Within DFT-PBEsol, the erbium cobalt silicide ErCoSi2 (Cmcm, no. 63) is found to have a cell volume per atom of 15.7 Å³/atom.

Within DFT-HSE06, CoPd2Al3 (P4/mmm) (remark: doubtful: it relaxed to a cell whose proportions differ from the given one's by over 8%) is found to have a N(E) within ~0.4 eV of E_F of 0.230 states/eV per atom, a spin polarisation in the vicinity of the Fermi level of -12.44 % and a largest atomic spin magnetic moment of 1.556 μ_B.

Within DFT (LDA), Cd_{Au} in Ba-Mg-Au compound BaMg2Au (R3m, no. 160) (sublattice concentration 1/8) (remark: doubtful: it includes the strain energy of another functional's geometry) is found to have a substitution energy E_sub of 1.21 eV.

Cu_{Au} in Ti-Pt-Au compound Ti6PtAu (Pm-3, no. 200) (sublattice concentration 1/4) was studied in r²SCAN+SOC, where its substitution energy E_sub equals 1.56 eV.

The (10-10) facet of Sr-Mg-Sn compound Sr2Mg6Sn3 (P-62m, no. 189) (14.9 Å thick layer) was studied in DFT-PBEsol, where its workfunction equals 3.43 eV.

Within DFT-HSE06, N_{S} in a sheet of NiSeS (N doping level: 12.5%) (remark: doubtful: the run may have ended in a false, metastable or unconverged electronic or spin state) is found to have a N(E) within ~0.4 eV of E_F of 0.307 states/eV per atom.

Within DFT-HSE06, the (110) facet of Pt-Au-Ag compound PtAuAg2 (Pmm2, no. 25) (6.9 Å thick layer) is found to have a calculated VBM–CBM gap of 0.00 eV.

The (100) facet of Fe-Ir compound Fe3Ir8 (C2/m, no. 12) (4.1 Å thick layer) was studied in DFT-r2SCAN (remark: doubtful), where its workfunction equals 5.11 eV.

Neutral Ag_{Au} in Au-Ag-In compound AuAgIn (I4mm, no. 107) (periodic cell with 27 atoms) was studied in HSE03, where its N(E) within ~0.4 eV of E_F equals 0.295 states/eV per atom.

Within DFT-r2SCAN, the Au-Ag-In compound Au3Ag7In2 (P2/m, no. 10) is found to have a lattice constant a of 3.873 Å, a b of 4.178 Å and a c-axis lattice parameter of 14.72 Å.

Within DFT-r2SCAN, neutral F_{i} in sodium lanthanum hafnium oxide NaLaHf2O6 (Imm2, no. 44) (periodic cell with 30 atoms) is found to have a calculated widest band gap in the vicinity of the Fermi level of 3.288 eV and a calculated energy of the lowest unoccupied state relative to the highest occupied state of 1.254 eV.

A film with its surfaces parallel to the (10-10) planes of cesium lanthanum silver iodide Cs2LaAgI6 (around 7 angstroms thick, outermost iodine swapped out for chlorine) was studied in SG4, where its EA equals 1.99 eV.

Within DFT-HSE06, Pd substituting for Ni in SrNi2Al9 (P6/mmm) (1 in 12) is found to have a substitution energy E_sub of -0.22 eV.

A (010) film of Pt5Ni (about 12 Å thick) was studied in PBEsol+DMFT, where its calculated VBM–CBM gap equals 0.00 eV.

Within rVV10, the (110) facet of Nb-Rh-Au compound Nb2RhAu2 (Immm, no. 71) (9.3 Å thick layer) is found to have a calculated VBM–CBM gap of 0.00 eV.

Within DFT (LDA), a sheet of Y2CBr2 (R-3m) (2 layers) is found to have an EA of 5.10 eV.

the Mg-Ni-Al compound MgNi2Al (P4/mmm, no. 123) was studied in DFT-PBEsol, where its lowest zone-center optical phonon frequency (negative if imaginary) equals 171.8 cm⁻¹.

Within DFT-r2SCAN, Lu substituting for Zr in HfZrTi2Si8 (Pmm2) (1 in 4) is found to have a N(E) within ~0.4 eV of E_F of 0.233 states/eV per atom.

Within MACE-MPA-0 (machine-learned potential), Cd_{Li} in lithium chloride LiCl (F-43m, no. 216) (sublattice concentration 1/27) is found to have a substitution energy E_sub of 2.43 eV.

The (100) surface of Ti3W4 (Fmm2) (7.9 Å film) was studied in DFT-HSE06, where its N(E) within ~0.2 eV of E_F equals 0.776 states/eV per atom.

Neutral V_{Au} in rubidium gold bromide Rb4AuBr3 (Cmmm, no. 65) (periodic cell with 32 atoms) was studied in PBEsol+D3(BJ), where its net spin magnetic moment per cell equals 0.997 μ_B and its largest atomic spin magnetic moment equals 0.109 μ_B.

Hg_{Zn} in Y-Ru-Zn compound YRuZn2 (I4/mmm, no. 139) (sublattice concentration 1/16) was studied in DFT-PBEsol, where its N(E) within ~0.4 eV of E_F equals 0.370 states/eV per atom.

Within DFT-PBEsol, the (110) facet of Fe-Co compound Fe5Co4 (I4/mmm, no. 139) (11.9 Å thick layer) is found to have a N(E) within ~0.2 eV of E_F of 0.824 states/eV per atom, a spin polarisation in the vicinity of the Fermi level of -56.70 % and a largest atomic spin magnetic moment of 2.772 μ_B.

Within DFT-PBEsol, the (010) facet of Pt-Au compound PtAu5 (Cmmm, no. 65) (11.9 Å thick layer) (remark: doubtful: the k-mesh, or the interpolation on it, may be too coarse) is found to have a workfunction of 5.34 eV.

the Ti-Co-Al compound TiCo2Al2 (R3m, no. 160) was studied in DFT-PBEsol, where its lattice constant a equals 2.740 Å and its c-axis lattice parameter equals 30.02 Å.

Neutral S_{Se} (site 1 of 2) in Cd4SSe2Te (Pma2, no. 28) (32-site supercell, all Δμ = 0 relative to the elemental phases) was studied in DFT-r2SCAN, where its energy of formation equals -0.09 eV.

Neutral V_{W} (next to 8 W) in Nb-W compound Nb3W5 (Im-3m, no. 229) (periodic cell with 32 atoms) was studied in TM, where its N(E) within ~0.4 eV of E_F equals 0.705 states/eV per atom.

Cd2Ag4Si2SeSTe6 (P1, no. 1) was studied in DFT-r2SCAN, where its heat of formation equals -0.28 eV atom⁻¹.

Within DFT-r2SCAN, neutral Mn_{B} (next to 2 B, 2 Co, 4 Fe and 2 Mn) in manganese iron cobalt boride MnFe6CoB4 (Cmm2, no. 35) (36-site supercell, all Δμ = 0 relative to the elemental phases) (remark: doubtful) is found to have an energy of formation of 2.99 eV.

Within r²SCAN+rVV10, the cesium copper nickel arsenide Cs4CuNi3As4 (P1, no. 1) is found to have a N(E) within ~0.4 eV of E_F of 0.589 states/eV per atom.

the (100) ordered In0.8Al0.2N surface (I-4m2, no. 119) (6.9 Å thick layer) was studied in SCAN (remark: doubtful: the cells may differ in a second way, such as a distortion that only some of them made, so their differences needn't come from the stated change), where its ionisation energy equals 5.40 eV.

Within HSEsol, the (10-10) facet of iron aluminum germanide Fe3Al2Ge (P63/mmc, no. 194) (4.2 Å thick layer) is found to have a workfunction of 4.30 eV.